| crystal | symmetry | functional | result |
|---|---|---|---|
| Li₃CuF₆ | R-3 | r2SCAN | crystal density 3.30 g/cm3; energy of cohesion 3.98 eV atom⁻¹ |
| LiOH·2H₂O | P1 | r2SCAN+D4 | crystal density 1.47 g/cm3; decomposition energy ΔEd (compound minus competing phases) 26 meV atom⁻¹ |